DFT results

- elementary step SiCl2SiCl3* + * → SiCl3* + SiCl2* on Si-terminated NbSi2(10-12): rev-vdW-DF2 (remark: not checked against measurements) energy change of the surface reaction, each species adsorbed on its own -0.38 eV